Calculated properties

wurtzite-type Al0.67Sc0.33N containing Ge at 6.25% of cation sites and charge-balancing cation vacancies at 2.08% of cation sites, zero stress, one Al28Sc16Ge3N48 special quasirandom structure (SQS), single-domain
functional: LDA
remark: the same calculation in r2SCAN+rVV10 missed its lab check
piezoelectric charge constant d33: 29.0 pm/V
piezoelectric charge constant d31: -9.9 pm/V
piezoelectric charge constant d15: -2.8 pm/V
substrate-clamped piezoelectric response d33,f along c: 15.23 pm/V

gallium-doped wurtzite Al0.67Sc0.33N (50% of cation sites), zero stress, one Ga24Sc16Al8N48 special quasirandom structure (SQS), single-domain
functional: r2SCAN
remark: the same calculation in r2SCAN+rVV10 missed its lab check
piezoelectric charge constant d33: 12.8 pm/V
piezoelectric charge constant d31: -5.0 pm/V
piezoelectric charge constant d15: -2.9 pm/V
substrate-clamped piezoelectric response d33,f along c: 7.59 pm/V

wurtzite GaN co-doped with Zn (16.7% of cation sites) and Ta (8.33% of cation sites), zero stress, one Ga36Zn8Ta4N48 special quasirandom structure (SQS), single-domain
functional: PBEsol
remark: the same calculation in r2SCAN+rVV10 missed its lab check
piezoelectric charge constant d33: 3.8 pm/V
piezoelectric charge constant d31: -1.7 pm/V
piezoelectric charge constant d15: -3.0 pm/V
substrate-clamped piezoelectric response d33,f along c: 2.69 pm/V

polar orthorhombic (Pca21) Hf0.5Zr0.5O2 with Zn on 9.38% of the cation sites and compensating vacancies on 4.69% of the O sites, stress-free, one quasi-random Zr15Hf14Zn3O61 cell, single domain, axis 1 the long one and 3 along the polarization as counted from fluorite
functional: PBEsol
remark: not checked against measurements; linear only in small strains
piezoelectric charge constant d33: -2.0 pm/V
piezoelectric charge constant d31: 1.6 pm/V
piezoelectric charge constant d32: -3.1 pm/V
piezoelectric charge constant d15: 3.8 pm/V
piezoelectric charge constant d24: 13.0 pm/V
substrate-clamped piezoelectric response d33,f along c: -2.63 pm/V

polar orthorhombic (Pca21) HfO2 with Y on 12.5% of the cation sites, Ce on 6.25% of the cation sites and compensating vacancies on 3.12% of the O sites, stress-free, one quasi-random Hf26Y4Ce2O62 cell, single domain, axis 1 the long one and 3 along the polarization as counted from fluorite
functional: PBEsol
remark: not checked against measurements; the polar phase is strongly distorted
piezoelectric charge constant d33: -1.0 pm/V
piezoelectric charge constant d31: 1.1 pm/V
piezoelectric charge constant d32: -1.8 pm/V
piezoelectric charge constant d15: 4.4 pm/V
piezoelectric charge constant d24: 8.5 pm/V
substrate-clamped piezoelectric response d33,f along c: -1.31 pm/V

Pca2_1 Hf0.5Zr0.5O2:(La,Si) with 6.25% La and 3.12% Si on the cation sublattice and 1.56% charge-compensating V_O on the O sublattice, zero stress, single Zr15Hf14La2SiO63 SQS, single domain, axis 1 ∥ long axis, axis 3 ∥ P (fluorite reference)
functional: PBEsol
remark: not checked against measurements
piezoelectric charge constant d33: -1.9 pm/V
piezoelectric charge constant d31: -0.7 pm/V
piezoelectric charge constant d32: -3.0 pm/V
piezoelectric charge constant d15: 1.3 pm/V
piezoelectric charge constant d24: 11.2 pm/V
substrate-clamped piezoelectric response d33,f along c: -3.27 pm/V

wurtzite ZnO with Mg on 16.7% of the cation sites, stress-free, one quasi-random Zn40Mg8O48 cell, single domain
functional: r2SCAN+rVV10
remark: this method missed its lab check
piezoelectric charge constant d33: 13.6 pm/V
piezoelectric charge constant d31: -6.6 pm/V
piezoelectric charge constant d15: -12.9 pm/V
substrate-clamped piezoelectric response d33,f along c: 6.54 pm/V

Cd-doped polar orthorhombic HfO2 (Pca2₁) with Cd on 3.12% of cation sites and charge-compensating vacancies on 1.56% of O sites, zero stress, single Hf31CdO63 SQS, single domain, axis 1 ∥ long axis, axis 3 ∥ P (fluorite reference)
functional: HSE06
remark: not checked against measurements
piezoelectric charge constant d33: -1.3 pm/V
piezoelectric charge constant d31: -3.5 pm/V
piezoelectric charge constant d32: -1.8 pm/V
piezoelectric charge constant d15: -3.1 pm/V
piezoelectric charge constant d24: 5.4 pm/V
substrate-clamped piezoelectric response d33,f along c: -2.83 pm/V